First-principles data

Co at the Σ7 (321)[-111] symmetric tilt grain boundary in fcc Cu, substituting for Cu, 4.18 solute atoms per nm²
functional: r²SCAN + Landauer transport
remark: this method missed its lab check on pure metals' clean boundaries; the solute hardly binds there; the solute's site lies off the boundary plane; the functionals differ widely on the added resistance; what a magnetic solute adds depends strongly on the functional; may not be converged
Δγ_GB (specific resistance change from the clean GB): 0.096 fΩ m²
ASR (area-specific resistance): 0.252 fΩ m²
⟨R⟩, average electron reflection probability: 22.4 %
Landauer conductance divided by cross-sectional area: 0.8874 ×10¹⁵ S/m²

silver impurity at the Σ5 (310)[001] symmetric tilt boundary in fcc iridium, substituted for Ir, areal solute concentration 1.07 atoms/nm²
functional: r²SCAN + Landauer transport
remark: this method missed its lab check on pure metals' clean boundaries; may not be converged
Δγ_GB (specific resistance change from the clean GB): -0.004 fΩ m²
ASR (area-specific resistance): 0.785 fΩ m²
⟨R⟩, average electron reflection probability: 61.6 %
Landauer conductance divided by cross-sectional area: 0.7846 ×10¹⁵ S/m²

Si at the Σ3 (112)[1-10] CTB in BCC W, substituted for W, areal solute concentration 8.13 atoms/nm²
functional: PBEsol + Landauer transport
remark: the same calculation in r2SCAN missed its lab check on pure metals' clean boundaries; the solute changed the boundary's structure; may not be converged
Δγ_GB (specific resistance change from the clean GB): 0.918 fΩ m²
ASR (area-specific resistance): 1.88 fΩ m²
⟨R⟩, average electron reflection probability: 63.4 %
Landauer conductance divided by cross-sectional area: 0.3371 ×10¹⁵ S/m²

Zn at the Σ3 (110) twist grain boundary in bcc Mo, substituting for Mo, 2.37 solute atoms per nm²
functional: PBEsol + Landauer transport
remark: the same calculation in r2SCAN missed its lab check on pure metals' clean boundaries; may not be converged
Δγ_GB (specific resistance change from the clean GB): 0.146 fΩ m²
ASR (area-specific resistance): 0.887 fΩ m²
⟨R⟩, average electron reflection probability: 51.5 %
Landauer conductance divided by cross-sectional area: 0.5808 ×10¹⁵ S/m²